Simulation summary

HSE06 run on A15 Mo₃Al, Fe_Mo, doped with 8.33% iron finished: density of states within about 0.4 eV of the Fermi energy = 0.405 states/eV per atom
SG4 run on rock-salt NbC in Fm-3m, Cd substituting for Nb, 1 in 16 finished: density of states within about 0.4 eV of the Fermi energy = 0.366 states/eV per atom
HSE06 run on Ti3FeAl3Si2 in P31m, neutral Fe-on-Ti antisite, 27-atom cell (remark: doubtful: the cells may be in different spin or electronic states, so their differences needn't come from the stated change) finished: density of states within about 0.4 eV of the Fermi energy = 0.338 states/eV per atom
r2SCAN+SOC run on PdSi2P3 in Imm2 finished: density of states within about 0.4 eV of the Fermi energy = 0.137 states/eV per atom
AM05 run on BaMgZn₂Al₂ in No. 164, Vac_Al⁰, supercell size: 24 atoms finished: density of states within about 0.4 eV of the Fermi energy = 0.494 states/eV per atom
N12 run on La₂RhSi₃ in No. 191, Ge_Si, 1 of 12 replaced finished: density of states within about 0.4 eV of the Fermi energy = 0.454 states/eV per atom
HISS run on VCoAs in No. 62 finished: density of states within about 0.4 eV of the Fermi energy = 0.187 states/eV per atom, spin polarization around the Fermi energy = 43.69 %, maximum spin magnetic moment on a single atom = 1.875 μB
HSE06 run on CaMn7O12 in Im-3, neutral O vacancy, 40-atom cell (remark: not the ground state) finished: density of states within about 0.4 eV of the Fermi energy = 0.065 states/eV per atom, spin polarization around the Fermi energy = 99.76 %, total spin moment per cell = 56 μB, maximum spin magnetic moment on a single atom = 4.060 μB
SG4 run on Ca2Zn6Si3 in P31m finished: density of states within about 0.4 eV of the Fermi energy = 0.237 states/eV per atom
optB88-vdW run on Zr2Ti2Se5Te3 in P1, As substituting for Te (site 2 of 3), 1 in 9 finished: density of states within about 0.4 eV of the Fermi energy = 0.332 states/eV per atom
rVV10 run on Hf₃ZrSe₆Te₂ in No. 10 finished: density of states within about 0.4 eV of the Fermi energy = 0.190 states/eV per atom
HSE06 run on Sr₂MgPt₂Sn₃ in No. 8, Cd_Sn (site 3 of 3), 1 of 12 replaced finished: density of states within about 0.4 eV of the Fermi energy = 0.347 states/eV per atom
optPBE-vdW run on Nb₅Se₂ in No. 139, Sb_Nb (8-fold site), 1 of 25 replaced finished: density of states within about 0.4 eV of the Fermi energy = 0.740 states/eV per atom
rev-vdW-DF2 run on Zr5Pb3Sb in P63/mcm finished: density of states within about 0.4 eV of the Fermi energy = 0.520 states/eV per atom
LDA (VWN) run on HfIrRhSn in No. 119, Fe_Ir, doped with 20% iron (remark: doubtful: the average over energy may be far from the value at the Fermi level itself, and can even change the other way) finished: density of states within about 0.4 eV of the Fermi energy = 0.435 states/eV per atom
r2SCAN run on Cd₄SnSe₅ in No. 12, Zn_Cd (site 1 of 2), 1 of 12 replaced finished: density of states within about 0.4 eV of the Fermi energy = 0.097 states/eV per atom
HISS run on rhombohedral Mn₅Al₈, Ir_Mn (next to 3 Al and 9 Mn), 1 of 10 replaced finished: density of states within about 0.4 eV of the Fermi energy = 0.295 states/eV per atom, spin polarization around the Fermi energy = -3.99 %, total spin moment per cell = 36.12 μB, maximum spin magnetic moment on a single atom = 4.267 μB
r2SCAN run on Sr₆Sn₂O in No. 164 (remark: doubtful: the average over energy may be far from the value at the Fermi level itself, and can even change the other way) finished: density of states within about 0.4 eV of the Fermi energy = 0.211 states/eV per atom
HSE06 run on Fe₆Al₂B in No. 189 finished: density of states within about 0.4 eV of the Fermi energy = 0.259 states/eV per atom, spin polarization around the Fermi energy = -50.89 %, maximum spin magnetic moment on a single atom = 2.877 μB
rVV10 run on Zr₅ZnSn₃ in No. 193 finished: density of states within about 0.4 eV of the Fermi energy = 0.732 states/eV per atom
LDA run on Ta₃AlB₈ in No. 191, Cl_B (site 1 of 2), doped with 12.5% chlorine (remark: doubtful: the average over energy may be far from the value at the Fermi level itself, and can even change the other way) finished: density of states within about 0.4 eV of the Fermi energy = 0.271 states/eV per atom
r2SCAN+rVV10+SOC run on CaYZn₄ in No. 71, Yᵢ⁰, supercell size: 24 atoms finished: density of states within about 0.4 eV of the Fermi energy = 0.569 states/eV per atom
r2SCAN run on YPt₂Ni₃ in No. 191 finished: density of states within about 0.4 eV of the Fermi energy = 0.786 states/eV per atom
r2SCAN run on Y6SbP2S3 in P-1 finished: density of states within about 0.4 eV of the Fermi energy = 0.308 states/eV per atom
HSEsol run on Mg₂Th in No. 227 finished: density of states within about 0.4 eV of the Fermi energy = 0.830 states/eV per atom
PBEsol run on Ag₃Al₅ in No. 156, Zn_Ag (site 2 of 6), doped with 16.7% zinc finished: density of states within about 0.4 eV of the Fermi energy = 0.361 states/eV per atom
TM run on LaZnGa3 in I4mm, Li substituting for Ga (5-fold site), 1 in 15 finished: density of states within about 0.4 eV of the Fermi energy = 0.297 states/eV per atom
LDA run on Hf₄GaAsN₂ in No. 187, Hfᵢ⁰, supercell size: 32 atoms finished: density of states within about 0.4 eV of the Fermi energy = 0.367 states/eV per atom
HISS run on BaNi₄Ga₆ in No. 187, Vac_Ga⁰ (12-fold site), supercell size: 33 atoms finished: density of states within about 0.4 eV of the Fermi energy = 0.328 states/eV per atom
MVS run on TiIrCo2 in P4/mmm, Hf substituting for Ti, 1 in 8 finished: density of states within about 0.4 eV of the Fermi energy = 1.188 states/eV per atom
rev-vdW-DF2 run on NbMoSe₄ in No. 160 finished: density of states within about 0.4 eV of the Fermi energy = 0.406 states/eV per atom
r2SCAN run on Sc₂AsSe in No. 123, As_Sc⁰ (next to 4 As and 2 Se), supercell size: 32 atoms finished: density of states within about 0.4 eV of the Fermi energy = 0.422 states/eV per atom